Computed values

formula  method  smallest cross-interface atomic separation [Å]  interface dipole (ID) [eV]
cubic MgAu(111)/trigonal Pr2O3(0001)  r2SCAN+rVV10  2.00  0.39